hybrid DFT (HSE06) gives ZrPd$_{2}$Au in I4/mmm (remark: without LO-TO splitting) an ω$_{max}$(Γ) of 176 cm^-1. DFT (r2SCAN) predicts that LaCo2Ga in R-3m (remark: without LO-TO splitting) has an ω$_{max}$(Γ) of 280 cm^-1. DFT (PBEsol) gives Cu2HgSiS4 in Pc (+4.5% shear strain between [001] and [010]) (remark: without LO-TO splitting) an ω$_{max}$(Γ) of 503 cm^-1. DFT (r2SCAN) predicts that Rb$_{2}$AgRhF$_{6}$ in Fm$\bar{3}$m (remark: without LO-TO splitting) has an ω$_{max}$(Γ) of 511 cm^-1. DFT (r2SCAN) gives MgHg2Zn2Se5 in I-4m2 (remark: without LO-TO splitting) an ω$_{max}$(Γ) of 315 cm^-1. BLYP predicts that NaHg2GaS4 in I-42m (on the lattice of AgHg2GaS4) (remark: without LO-TO splitting) has an ω$_{max}$(Γ) of 312 cm^-1. PET-OMat-S (machine-learned potential) gives ordered TiNiGe$_{0.5}$Si$_{0.5}$ in R3m (remark: without LO-TO splitting) an ω$_{max}$(Γ) of 336 cm^-1. DFT (r2SCAN) predicts that ordered Al$_{0.75}$In$_{0.25}$As in P$\bar{4}$3m (remark: without LO-TO splitting) has an ω$_{max}$(Γ) of 368 cm^-1.